| Crystal | Symmetry | Case | Theory | Remark | Result |
|---|---|---|---|---|---|
| the gas-phase dissociative electron attachment e⁻ + CF2CFCF2 → C2F3⁻ + CF2 | - | parent molecule: pentafluoroallyl radical | CCSD(T)//ωB97X-D3(BJ) | not checked against measurements | thermochemical threshold energy at 0 K 0.77 eV |
| 4H-silicon carbide | - | zirconium substitutional on carbon (Zr(C)), on the 2a site with 4 Si neighbours at a mean 1.89 Å, in the growth that favours it most, with chemical potentials relative to the elements of -1.96 eV for Zr and -0.58 eV for C | r2SCAN with HSE06 band edges | not converged with the cell's size; an unsure finite-size correction; not checked against measurements | formation energy with Fermi level at valence band top (charge +4) 5.53 eV; formation energy with Fermi level at valence band top (charge +3) 5.80 eV |
| GaCl2⁻ + H2O channel of dissociative attachment to GaCl2(OH2) in the gas phase | - | - | ωB97M-V//ωB97X-D3(BJ) | not checked against measurements | thermochemical threshold energy at 0 K -2.52 eV |
| low quartz (silica) | - | fluorine–fluorine defect pair (F(O)–F(O)), charge +1, spin 1/2, about C1 symmetry | HSE | this charge is never the stable one | net spin on all the F atoms 0.11 electrons; net spin on all the O atoms 0.26 electrons; net spin on all the Si atoms 0.63 electrons |
| intermediate in the gas-phase ligand-exchange reaction TaI5 + BH3 → TaHI4 + BH2I | - | singlet, with both the old and the new bonds | ωB97X-D3(BJ) | - | B-I distance (bond that the reaction forms) 2.29 Å; B-I Mayer bond order (bond that the reaction forms) 0.73 |
| selenium-doped SnO2 (space group P42/mnm) with 2.08% of the oxygen substituted (1.1×10²¹ dopant atoms/cm³) | - | periodic array of neutral dopants, at the undoped r2SCAN lattice, site symmetry m, no spin-orbit coupling | LAK on r2SCAN geometries | not checked against measurements; another form is close in energy, and other methods may prefer it | calculated mean energy of the second-lowest impurity band in the gap (above the valence band edge) 0.65 eV; calculated bottom of the second-lowest impurity band in the gap (above the valence band edge) 0.63 eV; calculated top of the second-lowest impurity band in the gap (above the valence band edge) 0.68 eV; filling of the second-lowest impurity band in the gap 100 %; share on Se of the second-lowest impurity band in the gap 45 %; share on Se's neighbors of the second-lowest impurity band in the gap 5 % |
| amorphous In-Ga-Zn oxide (In:Ga:Zn = 3:2:1) | - | O atom (bonded to 2 In, 1 Ga and 1 Zn; 2.61 Å from the defect) at an O vacancy holding one H (charge -1; as H on metal; the missing O was bonded to 3 In and 1 Ga; nearest metals Ga at 2.0 Å, In at 2.3 Å, In at 2.3 Å, In at 2.8 Å and Zn at 3.5 Å) | r²SCAN | such values missed their lab check; a learned potential made the glass; it may ionize in a larger cell; metals trap two of the electrons, and in HSE06 such forms are almost never as stable as charge +1; includes a lasting rearrangement of the glass | quadrupole coupling C_Q of ¹⁷O -3.00 MHz; field-gradient asymmetry η 0.45 |
| aluminum | Fm-3m | Ir replacing Al at the coherent twin interface with (111) twin plane | r2SCAN (VASP) | - | relaxation volume (far from the fault) -6.6 Å³ |
| gaseous SiH2(CH2tBu) | - | name: dihydrido(neopentyl)silicon | ωB97M-V//ωB97X-D3(BJ) | not checked against measurements | adiabatic electron affinity 1.32 eV |
| interstitial N in an amorphous Al2O3 stack with W(110) electrodes on both sides and 6.2 extra O per nm² | - | 1.3 Å from the electrode's outer plane at interface 1, 8.8×10¹³ per cm² | r²SCAN | one site in one model; the defect moves or rebonds away from this site; includes a wider rearrangement of the stack; another form of the defect shifts it differently; only its sign was checked against measurements | shift of the electron barrier (positive if the effective work function rises) 0.15 eV |
| cation–anion codoped Pca2₁ Hf0.5Zr0.5O2 (Ta on 6.25% of cation sites, N on 3.12% of anion sites) | - | stress-free, one quasi-random Hf15Zr15Ta2O62N2 cell | r2SCAN+rVV10 | - | mean static permittivity (at fixed strain) 23.6; static permittivity along the long axis a (at fixed strain) 20.6; static permittivity along b (at fixed strain) 25.4; static permittivity along the polar axis c (at fixed strain) 24.7 |
| amorphous In-Ga-Zn oxide (In:Ga:Zn = 3:1:1) | - | In atom (bonded to 6 O; 3.37 Å from the defect) at an O vacancy (charge +2; the missing O was bonded to 1 In and 2 Ga; nearest metals Ga at 2.0 Å, In at 2.1 Å, Ga at 2.3 Å, Zn at 2.7 Å and In at 3.4 Å) | LAK on r2SCAN geometries | such values missed their lab check, which had only other elements; a learned potential made the glass; the sign means little, as η is near 1 | quadrupole coupling C_Q of ¹¹⁵In -143 MHz |
| the reaction Al(acac)(CH3)* → Al(CH3)* + acac* on Rh(111) | - | acac: acetylacetonate | RPBE//rev-vdW-DF2 | - | activation barrier from the adsorbed reactant 1.20 eV |
| single N atom on GaN(0001) whose outermost Ga atoms carry NH2 (75%) and NH3 (25%) | - | coverage 0.95 per nm², reacted: N2H2 (with NH2 from the surface, on Ga) | ωB97M-V//r2SCAN+rVV10 | not checked against measurements; the slab has an unscreened polarization field; other products may be lower | reactive adsorption energy from the gas (negative if exothermic) -2.35 eV |
| NH2/NH-terminated a-Si3N4 (4.3 NH2 nm⁻², 4.3 NH nm⁻²) | - | C atom (in C7H6O; bonded to H, O and C, and to N of the surface) of reacted benzaldehyde (inserted into a surface Si-N bond), coverage 0.86 per nm² | r2SCAN ΔSCF on r2SCAN+rVV10 geometries | its lab check passed, but had no case like this; one small patch, and a learned potential made the glass; the surface is metastable, as it has a lower form; other products may be lower | core-level C 1s binding energy (from the vacuum level of the adsorbate-free surface, calibrated to one measured line) 291.93 eV |
| the CsCl-type NiAl(110) / 11 atomic planes of Ta-terminated rock-salt TaN(111) / CsCl-type NiAl(110) junction | - | listed from the bottom up, matched at 8:11:8 surface cells, strained by up to 2.4%, each crystal's close-packed rows turned from the last one's by 8° then 8° | RPBE | the same calculation in r2SCAN missed its lab check; an idealized interface; a layer is distorted or partly rebuilt; a lower structure may exist | work of adhesion (between the TaN and the upper NiAl) 3.45 J/m² |